Computed values

amorphous InGaZnO4 quenched at 3 K/ps, In atom (with a share of the trapped electrons; neighbours O at 2.19, 2.24, 2.29 and 2.33 Å; H at 1.96 Å; nearest metal In at 2.93 Å; 1.81 Å from the defect) at an O vacancy holding one H (charge -1; as H on metal; the missing O was bonded to 2 In and 1 Zn; nearest metals In at 1.8 Å, In at 1.8 Å, Zn at 2.0 Å, Ga at 3.0 Å and Ga at 3.4 Å) | DFT-r2SCAN (remark: such values missed their lab check, which had only other elements; a learned potential made the glass; metals trap two of the electrons, and in HSE06 such forms are almost never as stable as charge +1) | quadrupole coupling C_Q of ¹¹⁵In: 137 MHz | field-gradient asymmetry η: 0.37